* m-HfO₂(001)/a-SiO₂ heterostructure, Hf atom (bonded to 5 O at 1.97 to 2.29 Å; 1.9 Å from the defect's centre; 1.1 Å into the monoclinic HfO2 from the interface) at an O vacancy (charge +1; spin moment 1 μB; 0.7 Å into the monoclinic HfO2 from the interface) in a stack: PBEsol ΔSCF on HSE06 geometries (remark: atoms' shifts narrowly missed their lab check; one small model of the interface; the mean of any spin-split line; the frozen core made Hf's shifts 21% too large in test molecules) defect-induced shift in the Hf 4f binding energy of the same atom 0.33 eV